When the aqueous oxidation of the Si-H bond of Si(OSiH3)(SiH3)(OH)-H (a cluster model of silicon with oxygen) by peracetic acid (3 extra explicit H2O, [etchant] = 1 M, multistep oxidation pathway) is calculated with PBE0-D3(BJ)/SMD//B3LYP-D4 (remark: this method missed its lab check), the ΔG‡(25 °C, largest rise from reactants or any earlier minimum) is 80.1 kJ mol⁻¹ and the common logarithm of the transition-state theory (TST) rate per bond per second in 1 molar etchant at 25 °C is -1.2.
When an isolated slab with 4 metal-atom layers built from bulk P21/c Hf₀.₅Zr₀.₅O₂ in the (001) orientation (alternating planes of hafnium and zirconium, uptake of 2 H₂O per 27 Å² cell on each face) is calculated with PBEsol on r²SCAN+rVV10 geometries (remark: not checked against measurements; sensitive to the arrangement of H), the absolute vacuum-level difference between the two surfaces is 0.17 eV.